Calculated properties

crystal; space group; case; theory; remark; result
monoclinic In3P2As(100) surface; C2, #5; d_slab = 18.9 Å; PBEsol+D3; -; E_vac − E_VBM 4.9 eV
tetragonal ScAg8; I4/mmm, #139; -; OFR2; -; D(E) averaged from about 0.4 eV below to about 0.4 eV above E_F 0.486 states/eV per atom
monoclinic NbTi3O8; Cm, #8; -; hybrid DFT (HSE06); -; D(E) averaged from about 0.4 eV below to about 0.4 eV above E_F 0.280 states/eV per atom
orthorhombic NbRhNi; Amm2, #38; substitutional titanium on the niobium site (next to 2 Nb, 4 Ni and 6 Rh), doped with 12.5% titanium; optPBE-vdW; -; D(E) averaged from about 0.4 eV below to about 0.4 eV above E_F 0.743 states/eV per atom
orthorhombic PtPd14Bi; Amm2, #38; -; DFT (r2SCAN); -; D(E) averaged from about 0.4 eV below to about 0.4 eV above E_F 1.454 states/eV per atom
orthorhombic Au8AgIn2(001) surface; Immm, #71; d_slab = 17.7 Å; hybrid DFT (HSE06); -; D(E) averaged from about 0.2 eV below to about 0.2 eV above E_F 0.275 states/eV per atom
orthorhombic BiAsS3(010) surface; Pnma, #62; d_slab = 7.5 Å; hybrid DFT (HSE06); -; E_vac − E_VBM 5.7 eV
tetragonal UGeO4(001) surface; I41/a, #88; d_slab = 11.0 Å; PET-OMat-S+D3(BJ) (machine-learned potential); -; surface energy σ 1.1 J/m2
trigonal InAl3As4(11-20) surface; P3m1, #156; d_slab = 4.1 Å; N12-SX; -; E_vac − E_VBM 5.9 eV
monoclinic Na5AuBr2Cl2; C2/m, #12; -; PET-MAD-S 1.6 (machine-learned potential); -; "transverse acoustic velocity v_T in polycrystalline form 1.902 km s⁻¹; elastic Debye temperature θ_D 216.6 K"
Cr2Pd9Zn; P4/mmm; Fe substituting for Cr, 1 in 8; DFT (PBEsol); not the ground state; "unit-cell parameter a 3.834 angstrom; lattice parameter c 11.54 angstrom; mean distance between the dopant and its 12 nearest neighbours 2.707 angstrom; relative change in volume per atom -0.070 %"
triclinic Y16Sc3Al5O36; P1, #1; -; DFT (r2SCAN); -; "shear modulus (VRH average) 61.40 GPa; Hill-averaged Young's modulus 159.2 GPa; highest zone-center phonon frequency of the computed cell 897.4 1/cm; Y4Al2O9–Y4Sc2O9 mixing energy (P21/c endmembers as reference) 15.89 meV atom⁻¹; polycrystalline Poisson's ratio ν (Hill average) 0.297; longitudinal sound velocity v_l (polycrystalline) 6.885 km s⁻¹"